Computed values

compound; symmetry; case; theory; remark; highest Γ-point phonon frequency [cm-1]
rhombohedral MgMn2SiO6; R3, no. 146; -; MACE-MPA-0 (machine-learned potential); "not the ground state; without LO-TO splitting"; 634
tetragonal Ni3Pd; I4/mmm, no. 139; -; MACE-MPA-0 (machine-learned potential); without LO-TO splitting; 240
monoclinic Cu2CdSiS3Te; Cm, no. 8; -; PET-MAD-S 1.6 (machine-learned potential); without LO-TO splitting; 467
hexagonal FeCo6Ge; P-6m2, no. 187; -; PET-OMat-S (machine-learned potential); without LO-TO splitting; 279
rhombohedral Sr2PtAg; R3m, no. 160; -; PET-MAD-S 1.6 (machine-learned potential); without LO-TO splitting; 169
wurtzite aluminium phosphide; -; -2.25% (0001) biaxial strain, out-of-plane dimension fixed; DFT-PBEsol; without LO-TO splitting; 458
Ge2S3Se; Pm; -; rev-vdW-DF2; without LO-TO splitting; 359
rhombohedral Nb2CSe2; R-3m, no. 166; initial space group R-3m; optB88-vdW; without LO-TO splitting; 552
Cd2Ge3O8; C2/m; -; DFT-PBEsol; without LO-TO splitting; 702
tetragonal HfTiNi2Ge4; P4mm, no. 99; -; MACE-MPA-0 (machine-learned potential); without LO-TO splitting; 253
triclinic C4H8N10O8; P-1, no. 2; under 2 GPa; r²SCAN+D3(BJ); without LO-TO splitting; 3481
tetragonal Ba2Mg4GaSn3; P-4m2, no. 115; -; PET-OMat-S (machine-learned potential); without LO-TO splitting; 242